Simulation summary

Compound & Symmetry & System & Method & Remark & Result \\
\hline
Mg2AgZn & Fm-3m & - & PBE+D3 & - & mean density of states in a window of roughly ±0.4 eV centred on EF 0.265 states/eV per atom \\
Sn₃CGe₂ & P3m1, no. 156 & Ge(C)⁰ center, relative to the pure elements, supercell of 24 atoms & LDA & doubtful: it includes the strain energy of another functional's geometry & E_form -3.0 eV \\
LiCl & - & (110)-oriented film, thickness ≈ 7 Å & PBEsol & - & VBM depth below vacuum 6.8 eV \\
InGaNSb & R3m, no. 160 & (112̄0) facet, 5.8 Å thick film & vdW-DF-C09 & doubtful & mean density of states in a window of roughly ±0.2 eV centred on EF 0.141 states/eV per atom \\